Compound & Case & Functional & Remark & Result \\
\hline
gas-phase reaction HF + Si(OH)(OSiH3)3 → H2O + SiF(OSiH3)3 & second reactant: a molecular model of a lone silanol; surface modeled: silica & transition-state theory with Eckart tunneling on ωB97M-V//ωB97X-D3(BJ) & not checked against measurements & log10 P_rxn (per collision, T = 100 °C, high-pressure limit) -14.6; log10 P_rxn (per collision, T = 200 °C, high-pressure limit) -12.7; log10 P_rxn (per collision, T = 300 °C, high-pressure limit) -11.4; log10 P_rxn (per collision, T = 400 °C, high-pressure limit) -10.4 \\
W (110), bare & reaction Mo(MeCp)(CO)2(NO) → O* + C8H7MoNO2* (Mo(MeCp)(CO)2(NO) = dicarbonyl(methylcyclopentadienyl)(nitrosyl)molybdenum) at a full inhibitor layer of butanethiol (bound by BuSH → C4H9* + S* + ½ H2; 2.7 per nm²), less one molecule per cell,, 1.48 nm² cell, gas at 10 Pa & transition-state theory on rev-vdW-DF2//r2SCAN+rVV10 & not checked against measurements; an upper limit; with estimated vibrations & log10 of the reaction probability per impingement at T = 250 °C 0.0 \\